compound & space group & case & method & result \\
\hline
zinc-blende GaP & F-43m & N on P's site next to Si on Ga's site, charge -1, Cs symmetry & r²SCAN & bond length r(N–Si) at the defect centre (64-site cell, one-point Brillouin-zone sampling) 1.727 angstrom; total spin moment m$_{spin}$ 0 μB \\
hafnium silicate & I4$_{1}$/amd & nitrogen–vacancy complex ($\mathrm{N_{O}}$–$\mathrm{V_{O}}$), charge +2, Cs symmetry & r²SCAN & length of the defect's N-Si bond 1.762 angstrom; total spin moment m$_{spin}$ 1 μB \\